r²SCAN predicts that the 10 non-hydroxyl O atoms (those within 4 Å of the defect) at interstitial H (charge -1; as a hydroxyl; nearest metals Zn at 2.3 Å, Zn at 2.5 Å, Zn at 2.6 Å, In at 2.7 Å and Ga at 3.3 Å) in InGaZnO4 in the amorphous state (remark: not checked against measurements; a learned potential made the glass; it may ionize in a larger cell; metals trap two of the electrons, and in HSE06 such forms are almost never as stable as charge +1; without the cell's charged background, about 0.2 eV higher per unit of positive charge) has a mean initial-state ΔE_B(O 1s) relative to the same atoms with no defect of 0.08 eV.
HSE06 + Boltzmann transport with a constant mean free path predicts that CaCu5-type YCu5 (crystal structure from r2SCAN) (remark: the same calculation in r2SCAN missed its lab check; so anisotropic that a polycrystal's value can lie far from the mean) has an ordinary low-field Hall coefficient R_H for B ∥ a at 295 K (negative for electrons) of -0.936 ×10⁻¹⁰ m³/C, a low-field ordinary R_H (295 K, H ∥ c) of -3.64 ×10⁻¹⁰ m³/C and a directionally averaged low-field Hall coefficient R_0 at T = 295 K of -1.84 ×10⁻¹⁰ m³/C.
ωB97X-D3(BJ) gives the reactant complex of the gas-phase protolysis IrCl3 + HI → IrCl2I + HCl (triplet) a separation of the hydrogen and chlorine atoms between which the reaction forms a bond of 2.95 Å and a H-Cl MBO (bond formed on reaction) of 0.00.
rev-vdW-DF2 gives atomic O on the mixed Ni/Si-terminated NiSi(111) surface (remark: this method missed its lab check) a formation energy ΔE_f with respect to gaseous H2O and H2 of -1.29 eV.